Computed values

With DFT-HSE06, we obtain for a neutral In vacancy (V_In) in Sn2InNi3 [P6/mmm] (36-atom cell, μ_i = μ_i(pure element)) (remark: doubtful: it includes the strain energy of another functional's geometry) an E_f of 2.59 eV.

Calculations on a neutral O vacancy (V_O) (next to 2 Sn) in Sn2AlBa3O9 [P-3m1] (30-atom cell, μ_i = μ_i(pure element)) with DFT-r2SCAN (remark: doubtful) yield an E_f of 1.03 eV.